First-principles data

harmonic transition-state theory on rev-vdW-DF2 predicts that the reaction Zr(Cp)* → Zr* + (Cp)* on Al-terminated D023-ZrAl3(110) (remark: this method missed its lab check on barriers) has a log10 of the forward rate coefficient in s⁻¹ at 200 °C of -13.9, a log10 of the forward rate coefficient in s⁻¹ at 300 °C of -9.3, a log10 of the forward rate coefficient in s⁻¹ at 400 °C of -6.0 and a log10 of the site-normalized backward rate constant in s⁻¹ at unit coverages, 300 °C of 7.8.
harmonic transition-state theory on r²SCAN+rVV10//rev-vdW-DF2 gives O loss from WOF₄* to give WF₄* and O* on the Si-terminated (112) facet of tetragonal-phase WSi₂ already carrying 5.6 I adatoms per nm² (in-plane cell area 1.24 nm²) (remark: the same calculation in rev-vdW-DF2 missed its lab check on clean surfaces' barriers; the surface itself rearranges; the layer has a lower arrangement that the search missed; the layer rearranges into a higher form than its reference, and a lower one may exist; may include a further rebuilding of the surface; DFT didn't follow the whole path; may be too fast, as any rise to the separated fragments isn't counted) a log10 of the forward rate coefficient in s⁻¹ at 200 °C of -14.9, a log10 of the forward rate coefficient in s⁻¹ at 300 °C of -10.2 and a log10 of the forward rate coefficient in s⁻¹ at 400 °C of -6.9.